Calculated properties

When Sr8Ag [I4/mmm, No. 139] is calculated with r2SCAN+D4, the energy of formation is 0.0 eV per atom. We ran PET-OMat-S (machine-learned potential) on MnCo4Te6 [R-3] (remark: not the ground state) and found that its energy of formation is -0.1 eV per atom. When Ta4MnSi [P4/mcc, No. 124] is calculated with DFT (PBEsol), the energy of formation is -0.3 eV per atom. When cadmium germanium nitride (CdGeN2) [Pna21, No. 33] is calculated with SevenNet-0 (machine-learned potential), the energy of formation is 0.0 eV per atom.